Simulation summary

- Al9CuAg2 [P4/mmm, No. 123], +0.8% isotropic strain within the (001) plane: r2SCAN density of states within about 0.4 eV of the Fermi level 0.343 states/eV per atom, energy relative to the unstrained cell 1.303 meV/atom, mean in-plane stress, positive in tension 1.375 GPa
- ordered In0.5Ga0.25Al0.25N [P3m1, No. 156]: PBEsol mean electron mass 0.09 electron masses
- ordered Ta0.5Nb0.5Mn2 [F-43m, No. 216]: PBEsol density of states within about 0.2 eV of the Fermi level 1.534 states/eV per atom, spin polarisation near the Fermi level -9.94 %, largest spin moment on one atom 0.418 μB
- MoSTe [P-3m1], -3% biaxial strain in the (0001) plane: PBE+D3(BJ) strain normal to the (0001) plane 1.242 %
- CrRb2Ge3O9 [R3, No. 146]: r2SCAN net moment 0.13 μB per atom
- ordered CuTlS0.5Se1.5 [C2, No. 5]: PET-OMat-S (machine-learned potential) energy of formation -0.23 eV per atom
- Hf2Y2O5Se2 [I4/mmm, No. 139], under 4 GPa: PBEsol computed band gap 1.89 eV
- TiSnBa2O6 [Fm-3m, No. 225]: PBEsol static permittivity 31.0
- ordered YMg1.5Cd2.5 [Amm2, No. 38]: r2SCAN volume 24.2 Å³ per atom
- L11 PtPd [R-3m, No. 166]: LAK density of states within about 0.2 eV of the Fermi level 1.883 states/eV per atom, mean Fermi velocity 3.228 10⁵ m/s
- AlFeLa2O6 [P4/mmm, No. 123]: PBE density of states at the Fermi level 0.227 states/eV per atom, spin polarisation near the Fermi level -55.02 %, largest spin moment on one atom 2.139 μB
- ZrWSe4 [P3m1, No. 156]: rev-vdW-DF2 density of states within about 0.2 eV of the Fermi level 0.347 states/eV per atom
- Pb2NiGe2O7 [P21212]: r2SCAN net moment 0.17 μB per atom
- WSeTe, sheet: CHGNet 0.3.0 (machine-learned potential) lowest optical phonon at the zone centre (negative if imaginary) 95.70 cm⁻¹
- vacancy-ordered double perovskite Cs2TeCl6, +1% isotropic strain within the (001) plane: r2SCAN (remark: doubtful) hole mass (harmonic mean over directions) 2.537 m_e
- HgMg2O3 [P-3m1, No. 164]: LDA (VWN) mean electron mass 0.21 electron masses
- ordered Sn0.75Si0.25O2 [R-3, No. 148]: HSE06@PBE computed band gap 2.95 eV
- Ti2WHfO8 [Imm2, No. 44], uniaxial [010] strain of -2.4%: PBEsol computed band gap 0.00 eV
- AlGaNP [Pmm2, No. 25], uniaxial ε_[100] = +1%, ε⊥ = 0: LDA density of states at the Fermi level 0.024 states/eV per atom
- ordered MoS0.25Se0.25Te1.5 [P3m1, No. 156], +1% isotropic strain within the (10-10) plane: rev-vdW-DF2 energy relative to the unstrained cell 1.238 meV/atom, mean in-plane stress, positive in tension 0.923 GPa
- In2PAs [P-4m2]: PBE+D3(BJ) bulk modulus 59 GPa
- Na6S5O [P3]: r2SCAN mean electron mass 0.41 electron masses
- Pb7S4Se3 [R-3m, No. 166], uniaxial [11-20] strain of -1%: SevenNet-0 (machine-learned potential) energy relative to the unstrained cell 0.364 meV/atom, uniaxial stress, positive in tension -0.411 GPa
- Sn3S4Se2, sheet: HSE06@PBE computed band gap 1.76 eV
- BeHg2SeTe2 [I-4m2, No. 119]: PBE density 6.924 g/cm³, mean distance to the nearest neighbour 2.612 Å, lattice constant a 4.320 Å, lattice constant c 19.13 Å, mean distance from the Be site to its 4 nearest neighbours 2.518 Å
- cubic AlP: PBE (remark: without LO-TO splitting) top optical phonon 428 cm⁻¹ [observed: zone-centre TO phonon 54.5 meV (zincblende)]
- ordered Ge0.75Sn0.25 [C2/m, No. 12], shear strain of +4.5% between the [001] and [010] directions: PBEsol density of states within about 0.2 eV of the Fermi level 0.111 states/eV per atom, energy relative to the unstrained cell 5.455 meV/atom, shear stress 1.482 GPa
- ordered Hf0.5Zr0.5SiO4 [I-4m2, No. 119], +2% biaxial strain parallel to (110), zero out-of-plane strain: PBEsol mean distance to the nearest neighbour 1.733 Å, shortest distance from O to its first shell of neighbours 1.649 Å, longest distance from O to its first shell of neighbours 1.651 Å
- TiTa3Co8 [P-4m2], -1% biaxial strain in the (001) plane: EAM (force field) energy relative to the unstrained cell 2.003 meV/atom, mean in-plane stress, positive in tension -2.498 GPa
- VZn4N4 [P-43m, No. 215]: LAK net moment 0.11 μB per atom
- SiO2 [Ima2, No. 46], +2% isotropic strain within the (001) plane: WC computed band gap 6.42 eV [observed: unstrained SiO2 (phase not stated): band gap 9.0 eV (300 K)]
- GaAlN2 [P3m1], +3% biaxial strain in the (0001) plane: PET-OMat-S (machine-learned potential) volume 11.7 Å³ per atom